Computed values

compound & system & method & remark & Hf 4f7/2 binding energy (referenced to the vacuum level of the adsorbate-free surface, calibrated to one measured line) [eV] \\
\hline
(-111)-oriented monoclinic HfO2 with a hydroxylated surface holding 2.3 terminal OH, 2.3 bridged OH and 2.3 H2O per square nanometre & surface Hf atom (bonded to 7 O; 2.0 Å below the adsorbate-free surface's top heavy atom) beside intact adsorbed Hf(NMe2)4, coverage 0.76 per nm² & r2SCAN ΔSCF on r2SCAN+rVV10 geometries & its lab check passed, but had no case like this; its calibration, in a metal, may not carry over; at best metastable, as a reacted form is lower; a bond of the surface opens; less sure for a transition metal in a compound & 21.08 \\